DFT results

Compound & Symmetry & Method & Remark & Bulk modulus B$_0$ [GPa] \\
\hline
La$_2$Ru$_5$Si$_4$ & #69 & hybrid DFT (HSE06) & - & 163 \\
Ga$_3$As$_2$N & #36 & DFT (PBEsol) & - & 95 \\
Ba2Rh & P-3m1 & PET-OMAD-S (machine-learned potential) & - & 17 \\
Mg4Ga2BiSbN8 & Pm & DFT (PBEsol) & - & 128 \\
SrReO3 & C2/m & DFT (PBEsol) & - & 94 \\
La$_4$Cu$_8$As$_5$P & #5 & PET-OMat-S (machine-learned potential) & - & 80 \\
Ti3Zn2N & P4132 & DFT (PBEsol) & - & 166 \\
ordered Mg$_{0.5}$Zn$_{0.5}$Te & #31 & DFT (r2SCAN) & - & 43 \\
Pd$_2$Au$_3$In & #70 & DFT (PBEsol) & - & 168 \\
MnIr2Al3 & P4/mmm & DFT (PBEsol) & - & 205 \\
Nb$_2$WSi$_3$Ge$_3$ & #5 & PET-OMAD-S (machine-learned potential) & - & 169 \\
CsNa$_2$TaS$_4$ & #121 & DFT (PBEsol) & - & 22 \\
ordered Al$_{0.25}$In$_{0.75}$Br$_3$ & #5 & PET-OMat-S+D3(BJ) (machine-learned potential) & - & 15 \\
LiAgHgBr$_4$ & #82 & hybrid DFT (HSE06) & - & 11 \\
Cd$_2$Si$_2$P$_3$As & #5 & DFT (r2SCAN) & - & 80 \\
TaW$_5$Mo & #42 & MACE-MPA-0 (machine-learned potential) & - & 344 \\
MgBiO$_3$ & #146 & DFT (PBEsol) & - & 116 \\
GdCuGe & P63/mmc & DFT (r2SCAN) & - & 93 \\
PbSn$_4$STe$_4$ & #139 & DFT (PBEsol) & - & 48 \\
Y8P4Te3Se & Imm2 & PET-MAD-S 1.6 (machine-learned potential) & - & 64 \\
V$_5$Co$_8$ & #166 & DFT (r2SCAN) & doubtful & 168 \\
Rh2AgZn3 & Cmmm & DFT (PBEsol) & - & 170 \\
Ca$_3$Ag$_2$Ga & #123 & DFT (LDA) & - & 48 \\
BaCaRu$_2$O$_6$ & #31 & SevenNet-0 (machine-learned potential) & - & 148 \\